DFT results

LaScRh in P4/nmm by r2SCAN meta-GGA → CIE 1976 lightness 76, color coordinate a* -6, b* coordinate in CIELAB colour space 3, CIE 1976 a,b chroma 7
tetragonal PaCu₄Si₃ in P4/mmm by r2SCAN meta-GGA → shortest Si–Si bond length 2.30 Å, shortest Cu–Si bond length 2.37 Å, shortest Pa–Si bond length 3.04 Å
orthorhombic Pd₂PtCu in Cmmm by r2SCAN meta-GGA → 4d-projected local density of states at the Fermi level per eV per palladium atom 1.08, 5d-projected local density of states at the Fermi level per eV per platinum atom 1.20, 3d-projected local density of states at the Fermi level per eV per copper atom 0.19
CuAgAu2 in I4/mmm by r2SCAN meta-GGA → reflectance dip wavelength 430 nm, reflectance at the dip 42 %
orthorhombic CaAgAu in Pnma by r2SCAN meta-GGA → principal component of the electric field gradient at the calcium site 0.85 ×10²¹ V/m², Ca quadrupolar asymmetry parameter η_Q 0.60, Ca quadrupolar coupling constant C_Q (absolute value) 0.841 MHz, highest nuclear quadrupole resonance frequency of calcium 0.173 MHz, principal component of the electric field gradient at the silver site -2.46 ×10²¹ V/m², Ag quadrupolar asymmetry parameter η_Q 0.02
hexagonal Ni₅Ir in P6̄2m by r2SCAN meta-GGA → density of electronic states at ε_F 1.16 per eV per atom
orthorhombic Sr₂ZnGe₃ in Fmmm by r2SCAN meta-GGA → imaginary part of the dielectric constant due to interband transitions at 0.5 eV 22, imaginary part of the dielectric constant due to interband transitions at 0.75 eV 19, imaginary part of the dielectric constant due to interband transitions at 1 eV 18, imaginary part of the dielectric constant due to interband transitions at 1.25 eV 11, imaginary part of the dielectric constant due to interband transitions at 1.5 eV 10, imaginary part of the dielectric constant due to interband transitions at 2 eV 9.4
LaCuAgZn3 in P-6m2 by r2SCAN meta-GGA (remark: metallic, and in good metals electrons carry most of the heat) → electronic thermal conductivity from the Wiedemann–Franz law at 300 K 33 W m-1 K-1, bulk modulus divided by modulus of rigidity 2.31, longitudinal sound velocity 4.23 km s⁻¹, transverse speed of sound 2.21 km s⁻¹, average elastic wave velocity v_m 2.48 km s⁻¹, Debye temp. 281 K, minimum lattice thermal conductivity 0.70 W m-1 K-1
tetragonal C₅H₁₂O₄ in I4̄ by r2SCAN+rVV10 → bulk modulus divided by modulus of rigidity 2.74, longitudinal sound velocity 4.92 km s⁻¹, transverse speed of sound 2.44 km s⁻¹, average elastic wave velocity v_m 2.74 km s⁻¹, Debye temp. 423 K, minimum lattice thermal conductivity 1.5 W m-1 K-1
cubic BaCo₄As₁₂ in Im3̄ by r2SCAN meta-GGA → shortest Co–As bond length 2.39 Å, shortest Ba–As bond length 3.20 Å
hexagonal Ti₆CoSb₂ in P6̄2m by r2SCAN meta-GGA → shortest Ti–Co bond length 2.42 Å, shortest Ti–Sb bond length 2.82 Å
monoclinic C₅H₅BrCuIN₂ in P2₁/c by r2SCAN+rVV10 → principal component of the electric field gradient at the copper site -4.72 ×10²¹ V/m², Cu quadrupolar asymmetry parameter η_Q 0.41, Cu quadrupolar coupling constant C_Q (absolute value) 25.1 MHz, highest nuclear quadrupole resonance frequency of copper 12.9 MHz, principal component of the electric field gradient at the iodine site -22.4 ×10²¹ V/m², I quadrupolar asymmetry parameter η_Q 0.75
monoclinic BaV₂TeO₈ in P2₁/c by r2SCAN meta-GGA → C44 16.4 GPa, C55 20.1 GPa, C66 33.5 GPa, C15 1.7 GPa, C25 6.6 GPa, C35 10.0 GPa
tetragonal ordered SrIn₀.₅Al₀.₅ in P4/mmm by r2SCAN meta-GGA → real permittivity ε′ at 633 nm -6.4, imaginary part of the dielectric constant at a wavelength of 633 nm 13
Sc4CSe2 in Cmmm by r2SCAN meta-GGA (remark: metallic, and in good metals electrons carry most of the heat) → bulk modulus divided by modulus of rigidity 1.37, longitudinal sound velocity 5.83 km s⁻¹, transverse speed of sound 3.55 km s⁻¹, average elastic wave velocity v_m 3.92 km s⁻¹, Debye temp. 425 K, minimum lattice thermal conductivity 0.95 W m-1 K-1
tetragonal CsGeIBr₂ in P4/mmm by r2SCAN+rVV10 → electron DOS effective mass 0.32 m_e, 300 K effective density of conduction-band states N_C 4.6e+18 cm⁻³, CB1–CB2 separation 0.15 eV, m_h* 0.055 m_e, density of states effective mass of holes 0.052 m_e, N_V (300 K) 3e+17 cm⁻³
trigonal Rb₂CoBeH₆ in P3̄m1 by r2SCAN meta-GGA → cobalt site moment 0.74 μ_B
tetragonal Mn₂FeRh₉ in P4/mmm by r2SCAN meta-GGA → magnetic moment per atom 0.0 Bohr magnetons per atom
tetragonal AgIn₂AsSe₂ in I4̄m2 by r2SCAN+rVV10 → bulk modulus divided by modulus of rigidity 3.41, longitudinal sound velocity 3.68 km s⁻¹, transverse speed of sound 1.69 km s⁻¹, average elastic wave velocity v_m 1.90 km s⁻¹, Debye temp. 187 K, minimum lattice thermal conductivity 0.43 W m-1 K-1
tetragonal HfTiNbPd in P4mm by r2SCAN meta-GGA (remark: metallic, and in good metals electrons carry most of the heat) → electronic thermal conductivity from the Wiedemann–Franz law at 300 K 28 W m-1 K-1, bulk modulus divided by modulus of rigidity 2.99, longitudinal sound velocity 4.64 km s⁻¹, transverse speed of sound 2.23 km s⁻¹, average elastic wave velocity v_m 2.51 km s⁻¹, Debye temp. 287 K, minimum lattice thermal conductivity 0.75 W m-1 K-1
orthorhombic TiRh₈Sn₂ in Immm by r2SCAN meta-GGA → reflectance dip wavelength 550 nm, reflectance at the dip 62 %
tetragonal ordered ScMg₀.₇₅Zn₀.₂₅ in P4/mmm by r2SCAN meta-GGA → bulk elastic modulus 56 GPa
ErCoC2 in Amm2 by r2SCAN meta-GGA → real permittivity ε′ at 633 nm 5.4, imaginary part of the dielectric constant at a wavelength of 633 nm 13
Mg2CoIn3 in P63/mmc by r2SCAN meta-GGA → ⟨q_Bader⟩(Mg) 1.43 e, ⟨q_Bader⟩(Co) -0.58 e, ⟨q_Bader⟩(In) -0.76 e